DFT results

At the r2SCAN+rVV10 level, LiBa2AsTe (space group P6_3/mmc) shows a density of 4.82 g/cm³, an energy above competing phases of 22 meV/atom and a cohesive energy of 3.86 eV/atom.
According to r²SCAN, Li3Zn2PN4 (space group I-42m) has an energy of formation of -0.48 eV/atom.
According to r2SCAN+rVV10, ZrTi2N3I3 (space group P2_1/m) has a density of 5.09 g/cm³ and a cohesive energy of 5.31 eV/atom.
At the constrained RPA (on PBEsol's bands without spin) level, CuSe6Cl2 (space group P-1) shows a ratio of the cost of moving an electron between two ions to its orbitals' spread by hopping of 1.90, a ratio U/W of the frontier d bands by constrained RPA of 1.56 and a repulsion U in the frontier d bands by constrained RPA of 0.80 eV.